{"compound": "In3NAs2", "space_group": "Imm2", "method": "PBEsol", "lattice constant a [Å]": 4.025, "b [Å]": 12.23, "lattice parameter c [Å]": 5.656, "mass density [g/cc]": 6.063, "mean distance to the closest neighbouring atom [Å]": 2.329, "min. internuclear distance [Å]": 2.165}
{"compound": "ordered In₀.₂₅Ga₀.₂₅Al₀.₅N", "space_group": "Pm", "method": "PBE", "lattice constant a [Å]": 5.266, "b [Å]": 3.246, "lattice parameter c [Å]": 5.687, "mass density [g/cc]": 5.032, "mean distance to the closest neighbouring atom [Å]": 1.936, "conventional unit cell angle β [degrees]": 90.18}
{"compound": "Rb₂Bi₃", "space_group": "Fmmm", "method": "PBE", "lattice constant a [Å]": 9.099, "b [Å]": 11.87, "lattice parameter c [Å]": 16.52}
{"compound": "Pt4GeSi3", "space_group": "Pm", "system": "Sb substituting for Si (site 3 of 3), 1 in 12", "method": "PBE", "lattice constant a [Å]": 5.856, "b [Å]": 3.654, "lattice parameter c [Å]": 6.038, "average nearest-neighbor distance at the 8-coordinate dopant site [Å]": 2.841, "atomic volume change ΔΩ/Ω_0 [%]": 2.424}
{"compound": "ordered WGe₀.₇₅Si₁.₂₅", "space_group": "Cm", "system": "vanadium-on-W substitution (site 2 of 4), 1 out of 12", "method": "PBEsol", "lattice constant a [Å]": 8.577, "b [Å]": 3.231, "lattice parameter c [Å]": 12.57, "average nearest-neighbor distance at the 10-coordinate dopant site [Å]": 2.623, "atomic volume change ΔΩ/Ω_0 [%]": -0.432}
{"compound": "TaMnGe4", "space_group": "C2/m", "method": "LDA", "lattice constant a [Å]": 8.765, "b [Å]": 3.273, "lattice parameter c [Å]": 6.439, "mass density [g/cc]": 10.16, "mean distance to the closest neighbouring atom [Å]": 2.601, "conventional unit cell angle β [degrees]": 111.4}
{"compound": "ordered In₀.₅Al₀.₅Sb", "space_group": "P3m1", "method": "PBEsol", "lattice constant a [Å]": 4.470, "lattice parameter c [Å]": 7.363, "mass density [g/cc]": 5.022, "mean distance to the closest neighbouring atom [Å]": 2.710, "min. internuclear distance [Å]": 2.675}
{"compound": "ordered In₀.₅Ga₀.₅Se₀.₇₅Te₀.₂₅", "space_group": "P3m1", "method": "PBE+D3(BJ)", "lattice constant a [Å]": 3.975, "lattice parameter c [Å]": 16.67}